{"formula": "WSe2 (2H polytype, P63/mmc) containing 6.7×10²⁰ Ta atoms per cm³ on 4.17% of its W lattice sites", "case": "bulk layered crystal, periodic array of neutral dopants, at the undoped r2SCAN+rVV10 lattice, no spin-orbit coupling", "xc": "HSE06 on r2SCAN+rVV10 geometries", "remark": "this method missed its lab check; the sampled k-points may miss some valleys", "hole optical effective mass (undoped host, same hole concentration, jellium background) [m₀]": 0.757, "ħω_p (unscreened, undoped host with jellium background, equal hole density) [eV]": 1.11}